DFT results

DFT-r2SCAN run on TaIr [Pmma] (remark: not checked against measurements; the lattice has imaginary phonons at 295 K in one or more functionals) finished: share of the projected density of states at the Fermi level (Ta s orbitals) = 3 %, share of the projected density of states at the Fermi level (Ta p orbitals) = 2 %, share of the projected density of states at the Fermi level (Ta d orbitals) = 63 %, share of the projected density of states at the Fermi level (Ir s orbitals) = 2 %, share of the projected density of states at the Fermi level (Ir p orbitals) = 3 %, share of the projected density of states at the Fermi level (Ir d orbitals) = 27 %